formula & symmetry & method & result \\
\hline
monoclinic C10H8Br2Cl2CuN2 & P2_1/c, No. 14 & r2SCAN+rVV10 & electric field gradient V_zz at N -5.38 ×10²¹ V/m²; (V_xx − V_yy)/V_zz at the N site 0.13; N quadrupolar coupling magnitude 2.66 MHz; highest ν_NQR(N) 2.08 MHz; electric field gradient V_zz at Cu -8.44 ×10²¹ V/m²; (V_xx − V_yy)/V_zz at the Cu site 0.02 \\
Ba2Mg6In & C2/m & r²SCAN & D(E_F) 0.53 per eV per atom \\
BaAgSb & P-6m2 & HSE06 & computed E_g 0.36 eV \\
LaScS2 & R3m & r²SCAN & hyperbolic spectral bandwidth Δ(ħω) 0.00 eV; average interband ε₂ between 800 and 2500 nm 37 \\